Simulation summary

| formula | space group | system | functional | result | experiment |
|---|---|---|---|---|---|
| PdIrGe | P4/nmm | (100) surface, 9.7 Å thick film | PET-MAD-S 1.6 (machine-learned potential) | surface energy 1.6 J/m² | - |
| lithium hydride | Fm-3m | Ga_Li center, sublattice concentration 1/27 | PBEsol0 | calculated gap between filled and empty levels 2.118 eV | - |
| 2H-tungsten ditelluride | P63/mmc | ultrathin sheet, thickness of 3 layers | HSE06@PBE | calculated smallest direct gap 1.385 eV | - |
| wurtzite AlN | P63mc | - | HSE06@PBE | calculated band gap 5.6 eV | band gap 6.28 eV (hexagonal, 0 K) |